{"compound": "distorted form of the adsorbate-free c-TaN(100) surface", "system": "surface Ta atom (bonded to 5 N, and to I of the adsorbate; 0.6 Å below the adsorbate-free surface's top heavy atom; one of 2 alike) beside reacted HI (split into I (on Ta) and H (on Ta)), coverage 0.65 × 10¹⁴ cm⁻²", "method": "PBEsol ΔSCF on r²SCAN+rVV10 geometries", "remark": "its lab check passed, but had no case like this; the thin slab distorts; the surface is metastable, as it has a lower form; the slab is probably too thin, so it may be 0.4 eV off; other products may be lower", "tantalum 4f7/2 core-electron binding energy shift (ΔCEBE) from the same level in the substrate [eV]": -0.24}
{"compound": "pristine (101) facet of anatase TiO2", "system": "Ta atom (in C8H24N4Ta; bonded to 4 N, and to 3 O of the surface) of the adsorbed product of the step Ta(NMe2)5 → Ta(NMe2)4* + NMe2*, coverage 0.86 × 10¹⁴ cm⁻²", "method": "r²SCAN ΔSCF on r²SCAN+rVV10 geometries", "remark": "not checked against measurements; the product may have lower forms; less sure for a transition metal in a compound", "core-level Ta 4f7/2 binding-energy shift relative to Ta bonded to 5 N in gaseous Ta(NMe2)5 [eV]": 2.18, "initial-state part of the Ta 4f7/2 shift (relative to Ta bonded to 5 N in gaseous Ta(NMe2)5) [eV]": 3.30, "final-state (screening) part of the Ta 4f7/2 shift (relative to Ta bonded to 5 N in gaseous Ta(NMe2)5) [eV]": -1.12}
{"compound": "Ge(100)-p(2×2) (clean, buckled dimers)", "system": "Ta atom (in C8H24N4Ta; bonded to 4 N, and to Ge of the surface) of the adsorbed product of the step Ta(NMe2)5 → Ta(NMe2)4* + NMe2*, coverage 0.78 × 10¹⁴ cm⁻²", "method": "PBEsol ΔSCF on r²SCAN+rVV10 geometries", "remark": "not checked against measurements; the product may have lower forms; less sure, as electrons probably drifted into a level that the hole pulls down; less sure for a transition metal in a compound", "core-level Ta 4f7/2 binding-energy shift relative to Ta bonded to 5 N in gaseous Ta(NMe2)5 [eV]": 0.23}